formula & space group & system & theory & remark & formation energy [eV/atom] & measured \\
\hline
Co4W2Si3Ge & Amm2 & - & r2SCAN meta-GGA & - & 0.1 & - \\
In$_{2}$NSb & Pmc2$_{1}$ & - & DFT (PBEsol) & - & 0.1 & - \\
Pb$_{4}$SnSTe$_{4}$ & Cm & - & HSE06 hybrid DFT & doubtful: it includes the strain energy of another functional's geometry & -0.4 & - \\
MnFe$_{2}$Co$_{3}$Ni$_{4}$ & Pmm2 & - & DFT (PBEsol) & doubtful & 0.0 & - \\
potassium silver carbonate & Pcca & - & revTPSS & doubtful: it includes the strain energy of another functional's geometry & -1.3 & - \\
Ge6TeS5 & Cm & - & PBEsol+SOC & doubtful: it includes the strain energy of another functional's geometry & -0.2 & - \\
MgAgSn & I4/mmm & - & HSE06 hybrid DFT & doubtful: it includes the strain energy of another functional's geometry & -0.1 & - \\
MoRuNi & P21/m & - & PET-OMat-S (machine-learned potential) & - & 0.0 & - \\
Mg2HfO4 & C2/m & - & HSE06 hybrid DFT & - & -3.2 & - \\
yttrium(III) selenide & C2/c & - & r2SCAN meta-GGA & - & -2.2 & - \\
CsScS$_{2}$ & P6$_{3}$/mmc & - & HSE06 hybrid DFT & - & -1.9 & - \\
W4MoS6Te4 & Cm & - & HSE06+D3(BJ) & doubtful: it includes the strain energy of another functional's geometry & -0.6 & - \\
WSb$_{2}$S & C2/m & - & vdW-DF3-opt1 & doubtful: it includes the strain energy of another functional's geometry & -0.3 & - \\
RbCl$_{3}$ & P-1 & - & DFT (PBEsol) & - & -1.1 & - \\
Mo$_{2}$Ru$_{5}$ & R-3m & - & DFT-LDA & doubtful: it includes the strain energy of another functional's geometry & 0.2 & - \\
CdBiSb & P3m1 & - & PET-OMat-S (machine-learned potential) & - & 0.1 & - \\
ThLi$_2$Br$_6$ & No. 162 & two-dimensional crystal, 1-layer & MACE-MPA-0+D3(BJ) (machine-learned potential) & - & -1.9 & - \\
Mo$_{3}$CoNi$_{2}$Si$_{3}$ & Imm2 & - & HSE06 hybrid DFT & doubtful: it includes the strain energy of another functional's geometry & 0.1 & - \\
wurtz-stannite Ag$_{2}$CdSiS$_{4}$ & - & - & MACE-MPA-0 (machine-learned potential) & - & -0.5 & - \\
silica & P6$_{3}$22 & - & r2SCAN-L & - & -2.8 & SiO2 (alpha, P3121): formation enthalpy -910.94 kJ/mol (298 K) \\
AgRh$_{5}$Se$_{8}$ & F-43m & - & SevenNet-l3i5 (machine-learned potential) & - & -0.4 & - \\
Ca$_{2}$Al$_{3}$Ga$_{5}$ & C222 & - & DFT-LDA & doubtful: it includes the strain energy of another functional's geometry & -0.4 & - \\
Ti2PtGe2 & P4/mbm & - & r2SCAN meta-GGA & - & -0.7 & - \\
PbCd$_{3}$S$_{4}$ & Cm & - & r2SCAN+SOC & doubtful: it includes the strain energy of another functional's geometry & -0.7 & - \\